DFT results

Compound  Symmetry  Case  Functional  Remark  Result
Al3Ni  Pnma, no. 62  0.2 at.% Ni-rich  PBEsol + transition-state theory with r²SCAN vibrations  the same calculation in r2SCAN missed its lab check on diffusion in compounds; leaves out a mechanism that could be faster; a lower path may exist  activation energy for net-transport (non-tracer) diffusion of whole formula units along the c axis at 300 °C 1.71 eV; base-10 logarithm of the formula-unit diffusion coefficient for net, non-tracer transport parallel to c, in cm²/s, at 100 °C -25.8; base-10 logarithm of the formula-unit diffusion coefficient for net, non-tracer transport parallel to c, in cm²/s, at 300 °C -17.7; base-10 logarithm of the formula-unit diffusion coefficient for net, non-tracer transport parallel to c, in cm²/s, at 400 °C -15.4
diamond cubic Si  Fd-3m, no. 227  C–Au complex (C(Si)–Au(Si)), charge -1, spin 1, about C3v symmetry, nucleus: Au with 1 C at 2.26 Å and 3 Si at 2.46 to 2.47 Å, part of the defect and with the most spin  PBEsol on HSE06 geometries  -  net spin within the atom's Voronoi cell 0.320 electrons
dissociative electron attachment to gas-phase Re(OH)3 producing Re(OH)2⁻ and OH  -  -  B2GP-PLYP-D3(BJ)//ωB97X-D3(BJ)  not checked against measurements  0 K thermochemical limit for the reaction 3.24 eV
TaN  P-6m2  H trapped at a vacancy of N, H next to 6 Ta and 2 N, including the vacancy's formation, H taken from H2 gas, removed N referred to the pure element  PBEsol on rescaled r²SCAN geometries  not checked against measurements  dissolution energy neglecting zero-point vibrations 5.26 eV; E_sol incl. r2SCAN ZPE 5.23 eV
hydroxylated α-Al2O3(0001) slab bearing 15.3 bridging OH per square nanometer of surface  -  band of the Al-O stretch of OH bonded to two Al (mixed with the motion of the slab's own bonds; one mode per cell) at the reacting site after the step O-H* + SiMe2(NMe2)2 → O-SiMe2(NMe2)* + HNMe2, A_cell = 1.4 nm²  rev-vdW-DF2  the product may have lower forms  average bond length for the stretching mode 1.823 Å
interstitial Cl in amorphous In-Zn oxide (In:Zn = 2:1)  -  at a site where it rests at charge -1 as a chloride ion, with Cl bonded to Zn at 2.35 Å, In at 2.48 Å, Fermi level at the conduction band minimum, against ½Cl2  DFT-r2SCAN  a learned potential made the glass; not checked against measurements; one site in one model; includes a lasting rearrangement of the glass  E_f (q = -1) -0.37 eV
cleavage of iodine from surface-bound SiF2I, with SiF2 and I both staying adsorbed, on CoSi2(111) terminated by silicon  -  -  optB88-vdW//rev-vdW-DF2  not checked against measurements  ΔrE for separately adsorbed species -0.19 eV
gas-phase reaction RhCp(CO)(py) → RhCp(py) + CO  -  py: pyridine  CCSD(T)//PBE0-D3(BJ)  not checked against measurements  BDE at 298 K 108.6 kJ/mol
HfC  Fm-3m, no. 225  -  DFT-r2SCAN  -  average Bader charge of Hf 2.07 e; average Bader charge of C -2.07 e
gaseous Te(OMe)2  -  name: dimethoxotellurium  binary-encounter-Bethe (BEB) theory on Hartree-Fock orbitals with an ωB97M-V threshold  not checked against measurements  electron-impact total ionization cross section (TICS) at 70 eV 12.9 Å²; electron-impact total ionization cross section (TICS) at 100 eV 12.7 Å²; electron-impact total ionization cross section (TICS) at 200 eV 10.1 Å²; electron-impact total ionization cross section (TICS) at 500 eV 6.01 Å²; electron-impact total ionization cross section (TICS) at 1000 eV 3.65 Å²
Ga-doped rutile TiO2 with 2 Ga replacing Ti and 2 interstitial H per 8 formula units  -  lowest-energy config. found, stress σ = 0, s.g. P1  DFT-PBEsol  not checked against measurements  calculated band gap 2.45 eV
NiCuSb2  P-3m1, no. 164  r2SCAN lattice parameters and atomic positions  DFT-HSE06  -  average Fermi velocity 11.0 ×10⁵ m/s
wurtzite Al0.67Sc0.33N with Be on 2.08% of the cation sites and O on 2.08% of the anion sites  -  σ = 0, single SQS configuration, Al31Sc16BeN47O  DFT (LDA)  the same calculation in r2SCAN+rVV10 missed its lab check  thickness-mode electromechanical coupling coefficient kt² 28.0 %
wurtzite GaN  P6_3mc, no. 186  vacancy–Sc complex (v(Ga)–Sc(Ga)), spin magnetic moments of 2 and 1 μB in charge states -1 and -2, respectively  DFT-HSE06  the carrier changes its orbital on the way; such barriers missed their lab check, and real ones can be far lower  nonradiative electron capture barrier in the Marcus approximation, charge state -1 before capture 0.30 eV; Marcus hole-capture barrier, q = -2 0.65 eV
(10-10) surface of fluorinated wurtzite-type ZnO, 11.9 F atoms/nm²  -  reaction Zn* + F* + SiH4(g) → ZnH* + SiH3F(g) at a top Zn atom (originally bonded to 4 F and 1 O), A = 1.34 nm² per surface cell  r²SCAN+rVV10  not checked against measurements; a state may be metastable; the surface is metastable, as it has a lower form  ligand-uptake reaction energy -0.06 eV
the product complex of the gas-phase ligand exchange Co(CH2CHCH2)(CO)3 + Si2H6 → CoH(CO)3 + CH2CHCH2SiH2SiH3  -  singlet  ωB97X-D3(BJ)  -  Si–C separation for the bond created by the reaction 1.89 Å; Mayer bond order for the silicon–carbon bond established in the course of the reaction 1.04
gaseous cyclopentanone⁺  -  doublet, cation of: cyclopentanone  ωB97X-D3(BJ)  -  net atomic charge of oxygen in the Hirshfeld scheme 0.07 e; Hirshfeld partial charge on the carbon bearing no hydrogen 0.27 e; lowest net Hirshfeld charge on any CH2 fragment 0.12 e; max. signed Hirshfeld charge on one CH2 group 0.22 e; net Hirshfeld spin population at the O site 0.59; Hirshfeld atomic spin population of the C with no bonded H neighbors 0.07
Cu  Fm-3m, no. 225  substitutional-interstitial W-O pair (W on the Cu site), supercell of 108 sites, pair distance 1.89 Å, 3 shared host neighbours, O with 3 neighbouring Cu  DFT-r2SCAN  -  d_min(O-Cu) 1.87 Å
reaction Ru(dmbd)(CO)3* → Ru(dmbd)(CO)2* + CO* on Ru(0001) precovered with 3.8 NH per nm²  -  1.59 nm² cell, dmbd: 2,3-dimethylbutadiene  optB88-vdW//rev-vdW-DF2  the same calculation in rev-vdW-DF2 missed its lab check on clean surfaces' barriers; it binds differently on the clean surface  ETS(covered) − ETS(clean), both relative to the gas phase 0.61 eV
MgO(100), starting from the clean surface, with 2.8 O per nm² each exchanged for 2 Cl  -  A = 1.41 nm² per surface cell  r²SCAN+rVV10  a rebuilt layer, which a real surface needn't reach  mean atoms-in-molecules (AIM) charge by Bader partitioning for added Cl with Mg coordination number 2 -0.87 e; mean Cl-Mg bond distance for added Cl coordinated to 2 Mg 2.429 Å
interstitial N at the (111) twin boundary in MnP-type NiSi  -  0.88 solute atoms per nm²  RPBE  not checked against measurements  segregation energy from the same sort of site in bulk NiSi (negative if bound) at the most stable site -0.95 eV
2H-WS2  P63/mmc  interstitial Cr  DFT-HSE06  a lower state may be missing; a further charge may be stable; this method missed its lab check  lowest value of q among the stable charge states 0.00 e
Cu2O(100) with 5.6 bridging OH per 100 Å² (model for the native oxide on copper)  -  reaction O-H* + Ru(EtCp)(dmpd) → O-Ru(dmpd)* + EtCpH (Ru(EtCp)(dmpd) = (2,4-dimethylpentadienyl)(ethylcyclopentadienyl)ruthenium), slab cell with a surface area of 1.43 nm²  rev-vdW-DF2//r²SCAN+rVV10  r2SCAN+rVV10 missed its lab check on barriers; a higher saddle may lie on the way; crowded by its periodic images  activation barrier relative to the adsorbed state 1.89 eV
W((CH3)3CN)2 adsorbed on Si-terminated tetragonal WSi2(112)  -  -  rev-vdW-DF2  this method missed its lab check  formation energy relative to W(s), CH4(g), NH3(g) and H2(g) 4.09 eV
product complex of the gas-phase silylation Ru(dmpd)2 + SiH4 → Ru(SiH3)(dmpd) + Hdmpd  -  singlet; Hdmpd: 2,4-dimethyl-1,3-pentadiene, dmpd: 2,4-dimethylpentadienyl  PBE0-D3(BJ)//ωB97X-D3(BJ)  not checked against measurements  H − H(separated reactants) at 298 K -85.2 kJ/mol
additional F atom in a-WN  -  average over simulation cells, zero-point energy not included  PBEsol on rescaled r²SCAN geometries  not checked against measurements; a cell of the glass isn't fully settled; a learned potential made the glass  absorption energy per atom at the most stable site relative to F2 gas -2.52 eV
the reaction SiClOCH3* → SiOCH3* + Cl* on Si-terminated TaSi2(10-12)  -  -  optB88-vdW//rev-vdW-DF2  the same calculation in rev-vdW-DF2 missed its lab check  forward barrier Ea,fwd, referenced to the adsorbed reactant 0.39 eV
AlH(CH3) adsorbed on Al-terminated θ-CuAl2(001) precovered with 2.2 hfac per nm²  -  1.83 nm² cell, hfac: hexafluoroacetylacetonate  rev-vdW-DF2  this method missed its lab check on clean surfaces; the layer rearranges into a lower form than its reference; the search may have missed a lower arrangement of the layer; the clean surface's cell may differ in width  weakening of adsorption relative to the clean surface (positive if weaker) -0.20 eV
the aqueous cleavage of the Ge-Si bond of GeH3-SiH3 (a cluster model of SiGe) by F⁻  -  3 further explicit waters, etchant at 1 mol/L, direct path with no adduct  LC-ωPBE-D3(BJ)/SMD//B3LYP-D4  this method missed its lab check  G(reactant complex) − G(separated reactants) at 25 °C 34.1 kJ/mol; Gibbs energy of the first intermediate relative to the separated reactants (with the bond broken and a new group on the center, 25 °C) 180.2 kJ/mol; relative free energy of the bond-cleaved second intermediate bearing a new group on its center (25 °C, sum of isolated reactants set to zero) 173.8 kJ/mol; TS3 free energy referenced to the free reactants (H transfer, 25 °C) 177.6 kJ/mol; G(product complex) − G(separated reactants) at 25 °C 49.6 kJ/mol
HNEtMe adsorbed on α-cristobalite SiO2(101) with 2.4 OSiMe3 and 2.4 OH per nm²  -  molecularly adsorbed at 0.61 per nm²  r²SCAN+rVV10  not checked against measurements; distant slab atoms move, so it may depend on the cell's size; one of several forms of this termination  adsorbate binding energy Eb (more negative = stronger binding) -0.72 eV
Sn at the Σ5 (210)[001] symmetric tilt grain boundary in fcc Rh  -  substitutional at Rh site, 3.1 solute atoms/nm²  PBEsol + Landauer transport  the same calculation in r2SCAN missed its lab check on pure metals' clean boundaries; may not be converged  RA_doped − RA_clean 0.152 fΩ m²; resistance–area product (RA) 0.469 fΩ m²; mean reflection coefficient for electrons 52.4 %; Landauer–Büttiker conductance per unit area 1.116 ×10¹⁵ S/m²
bare TiN(100)  -  reaction [C5H4N]* + Mo(PhEt)2 → [C5H4N]Mo(PhEt)* + PhEt (Mo(PhEt)2 = bis(ethylbenzene)molybdenum) at a full inhibitor layer of pyridine (bound by pyridine → C5H4N* + ½ H2; 4.5 per nm²), 1.78 nm² cell, gas at 10 Pa  transition-state theory on optB88-vdW//r²SCAN+rVV10  not checked against measurements; from a constrained structure, not a true saddle; its electronic state is in doubt; with estimated vibrations  log10 k_fwd (k_fwd in s⁻¹, adsorbed reactant) at 250 °C -44.5